Compound; Space group; System; measured; Functional; Remark; Result
hcp lanthanum metal; P6_3/mmc; -; -; DFT-r2SCAN; -; "mean density of states in a window of roughly ±0.2 eV centred on E_F 1.816 states/eV per atom; average electron speed at the Fermi level 3.125 10⁵ m/s"
InAlO3; Pm-3m; at 2 GPa; -; DFT-r2SCAN; -; mean density of states in a window of roughly ±0.2 eV centred on E_F 0.157 states/eV per atom
vanadium tin sulfide (VSnS4); Cmmm; at a pressure of 3 GPa; -; DFT-PBE; -; "mean density of states in a window of roughly ±0.2 eV centred on E_F 0.350 states/eV per atom; spin polarization near E_F 63.82 %; largest on-site spin moment 1.140 μ_B"
Pb4SiIBr3; P-43m; on the lattice of Ca4SiIBr3; -; DFT-PBE; doubtful; mean density of states in a window of roughly ±0.2 eV centred on E_F 0.349 states/eV per atom
ScNbVMo intermetallic; Pm; -; -; PW91; -; "mean density of states in a window of roughly ±0.2 eV centred on E_F 1.276 states/eV per atom; average electron speed at the Fermi level 2.840 10⁵ m/s"
antiperovskite Sc3InC; -; -; -; SCAN; doubtful; mean density of states in a window of roughly ±0.2 eV centred on E_F 0.108 states/eV per atom
Mg4ReN4; P-43m; +3% biaxial strain in the (001) plane; -; DFT-PBEsol; -; "mean density of states in a window of roughly ±0.2 eV centred on E_F 0.542 states/eV per atom; spin polarization near E_F 40.98 %; largest on-site spin moment 1.109 μ_B; strain-induced change in total energy 16.92 meV per atom; avg. in-plane stress (+ = tension) 7.126 GPa"
magnesium ruthenium phosphide (MgRuP2); R3m; -; -; DFT-PBEsol; -; "mean density of states in a window of roughly ±0.2 eV centred on E_F 0.818 states/eV per atom; average electron speed at the Fermi level 3.539 10⁵ m/s"
PtCoB2; I-4m2; +1% biaxial strain in the (001) plane; -; DFT-PBE; -; "mean density of states in a window of roughly ±0.2 eV centred on E_F 0.271 states/eV per atom; strain-induced change in total energy 1.403 meV per atom; avg. in-plane stress (+ = tension) 2.687 GPa"
MnFeNi6; P4/mmm; +2% uniaxial strain along [001]; -; DFT-PBE; -; "mean density of states in a window of roughly ±0.2 eV centred on E_F 0.732 states/eV per atom; spin polarization near E_F -30.41 %; largest on-site spin moment 3.107 μ_B"
yttrium monotelluride (YTe); F-43m; -; -; revPBE; -; "mean density of states in a window of roughly ±0.2 eV centred on E_F 0.711 states/eV per atom; average electron speed at the Fermi level 4.430 10⁵ m/s; ΔE relative to P-6m2 365.2 meV per atom"
RuCo3GeSi3; R3; +1.5% biaxial strain in the (0001) plane; -; DFT-r2SCAN; -; "mean density of states in a window of roughly ±0.2 eV centred on E_F 0.514 states/eV per atom; spin polarization near E_F -55.14 %; largest on-site spin moment 0.507 μ_B"
W2Nb3; Fmmm; -; -; DFT-r2SCAN; -; mean density of states in a window of roughly ±0.2 eV centred on E_F 0.749 states/eV per atom
metallic silver (Ag); Fm-3m; -; -; DFT-r2SCAN; -; "mean density of states in a window of roughly ±0.2 eV centred on E_F 0.250 states/eV per atom; average electron speed at the Fermi level 14.97 10⁵ m/s"
LiY3Pd2Mg2 intermetallic; R-3m; fixed LiY3Pd2Hg2 cell; -; DFT-PBE; -; mean density of states in a window of roughly ±0.2 eV centred on E_F 0.922 states/eV per atom
titanium tungsten oxide (TiWO5); Amm2; under biaxial strain of +2.4% in the (001) plane; -; DFT-PBE; doubtful: the average over energy may be far from the value at the Fermi level itself, and can even change the other way; mean density of states in a window of roughly ±0.2 eV centred on E_F 0.084 states/eV per atom
titanium vanadium molybdenum nitride (Ti2VMoN4); Cm; under biaxial strain of +2.4% in the (010) plane; -; DFT (LDA); -; mean density of states in a window of roughly ±0.2 eV centred on E_F 0.470 states/eV per atom
NbRu; P4/mmm; +3.6% shear strain between [110] and [001]; -; DFT-PBE; -; "mean density of states in a window of roughly ±0.2 eV centred on E_F 1.184 states/eV per atom; average electron speed at the Fermi level 4.494 10⁵ m/s; strain-induced change in total energy 3.441 meV per atom; shearing stress 1.880 GPa"
titanium niobium tantalum carbide (TiNb2TaC4); P2/m; under biaxial strain of -1.2% in the (100) plane; -; DFT-PBE; -; "mean density of states in a window of roughly ±0.2 eV centred on E_F 0.343 states/eV per atom; strain-induced change in total energy 6.217 meV per atom; avg. in-plane stress (+ = tension) -7.323 GPa"
NiIrCl6; C2; -3% uniaxial strain along [100]; -; PBE+D3(BJ); -; "mean density of states in a window of roughly ±0.2 eV centred on E_F 0.637 states/eV per atom; spin polarization near E_F 83.09 %; largest on-site spin moment 1.132 μ_B; strain-induced change in total energy 4.295 meV per atom; uniaxial stress (tension positive) -1.971 GPa"
NbMoS3Se; P3m1; +1% uniaxial deformation along [1-100]; -; DFT (LDA); -; mean density of states in a window of roughly ±0.2 eV centred on E_F 0.455 states/eV per atom
BiP; F-43m; -; -; DFT-PBE; -; "mean density of states in a window of roughly ±0.2 eV centred on E_F 0.445 states/eV per atom; ΔE relative to R3m 287.0 meV per atom"
ordered W0.8Mo0.2N; Cm; -; -; LAK; -; mean density of states in a window of roughly ±0.2 eV centred on E_F 0.502 states/eV per atom
Mo3Al; Immm; +3% shear strain between [010] and [001]; -; DFT-r2SCAN; -; "mean density of states in a window of roughly ±0.2 eV centred on E_F 0.714 states/eV per atom; average electron speed at the Fermi level 3.941 10⁵ m/s; strain-induced change in total energy 3.314 meV per atom; shearing stress 2.279 GPa"
TiSTe; -; sheet, -0.75% uniaxial strain in its plane, at right angles to a shortest lattice vector; -; rSCAN; -; mean density of states in a window of roughly ±0.2 eV centred on E_F 0.267 states/eV per atom
ordered Ti0.5Hf0.5Si; Pmm2; fixed TiTaSi2 cell; -; TPSS; -; "mean density of states in a window of roughly ±0.2 eV centred on E_F 0.544 states/eV per atom; average electron speed at the Fermi level 4.193 10⁵ m/s"
PbGeS2Se2; -; free-standing 2D crystal, biaxial strain ε_∥ = +1.6%; -; DFT-PBEsol; -; mean density of states in a window of roughly ±0.2 eV centred on E_F 0.278 states/eV per atom
Zr2CSi; Pmmn; -; -; DFT (LDA); -; mean density of states in a window of roughly ±0.2 eV centred on E_F 0.272 states/eV per atom
AgGeF6; P-1; -; -; DFT-r2SCAN; -; mean density of states in a window of roughly ±0.2 eV centred on E_F 0.619 states/eV per atom
BaSrNb2O6; Fm-3m; +1.5% biaxial strain in the (001) plane, other dimensions held; -; DFT-PBE; -; mean density of states in a window of roughly ±0.2 eV centred on E_F 0.249 states/eV per atom
TaAl2 intermetallic; Cmmm; -; -; RPBE; -; mean density of states in a window of roughly ±0.2 eV centred on E_F 0.462 states/eV per atom
NiO; F-43m; on the lattice of ZnO; unstrained NiO (Fm-3m): ordered moment = 1.77 μB (for Ni); DFT-r2SCAN; -; "mean density of states in a window of roughly ±0.2 eV centred on E_F 0.805 states/eV per atom; average electron speed at the Fermi level 1.904 10⁵ m/s; spin polarization near E_F -99.86 %; largest on-site spin moment 1.640 μ_B"